{"formula": "CuCo4GaS8", "sg": "F-43m", "case": "holes", "xc": "r2SCAN+SOC", "remark": "The undoped crystal's own electrons and holes change the coefficient by 10 μV/K or more up to 10¹⁸ per cm³ at 600 K and up to 10²⁰ at 900 K, and the second set's often at heavier doping and lower temperature too. Those values, of which some even have their sign reversed, hang on the gap, and on giving electrons and holes the same relaxation time. r2SCAN usually makes a gap too narrow. HSE06 gives these bands a gap of 1.56 eV", "thermopower S with 1e+18 carriers/cm³ at 600 K [μV K⁻¹]": 486, "thermopower S with 1e+19 carriers/cm³ at 600 K [μV K⁻¹]": 651, "thermopower S with 1e+20 carriers/cm³ at 600 K [μV K⁻¹]": 458, "thermopower S with 1e+21 carriers/cm³ at 600 K [μV K⁻¹]": 257}
{"formula": "PtSe2O5", "sg": "C2/c, monoclinic", "case": "T = 300 K", "xc": "r2SCAN+rVV10", "median velocity of phonons carrying heat along the worst-conducting direction [km s⁻¹]": 1.4, "median phonon lifetime (heat-carrying modes, minimum-κ direction) [ps]": 24}